Computed values

With DFT (PBE), we obtain for ordered Ga0.25Al0.75Sb (R3m, No. 160) a lattice constant a of 4.405 Å, a lattice constant c of 43.12 Å, a density of 4.383 g/cm³, a mean distance to the nearest neighbour of 2.696 Å and a shortest distance between two atoms of 2.692 Å.
Calculations on CaMgCl4 (C2/m, No. 12) with PBE+D3(BJ) yield a lattice constant a of 13.36 Å, a lattice constant b of 3.836 Å and a lattice constant c of 6.706 Å.
Calculations on half-Heusler ScPdSb (F-43m, No. 216) with r2SCAN meta-GGA yield a lattice constant a of 6.342 Å.
Calculations on a vanadium atom occupying a Ta lattice site in TaNb3C3 (R3m, No. 160) (1 of 4 replaced) with DFT (PBE) yield a lattice constant a of 3.128 Å, a lattice constant c of 30.67 Å, a mean distance from the doped site to its 3 nearest neighbours of 2.028 Å and a change in volume per atom of -1.022 %.
Calculations on ordered Cd0.5Zn0.5Te (P-4m2, No. 115) with r2SCAN meta-GGA yield a lattice constant a of 4.465 Å and a lattice constant c of 6.389 Å.
With DFT-LDA, we obtain for As substituting for S (site 1 of 3) in ZnS (R3m) (1 in 12) a lattice constant a of 3.732 Å, a lattice constant c of 27.89 Å, a mean distance from the doped site to its 4 nearest neighbours of 2.358 Å and a change in volume per atom of 1.113 %.
With DFT (PBEsol), we obtain for ThCr4Al8 (I4/mmm, No. 139) a lattice constant a of 8.940 Å and a lattice constant c of 4.971 Å.
With r2SCAN meta-GGA, we obtain for TaWC2 (Pmm2, No. 25) a lattice constant a of 2.857 Å, a lattice constant b of 2.979 Å and a lattice constant c of 5.159 Å.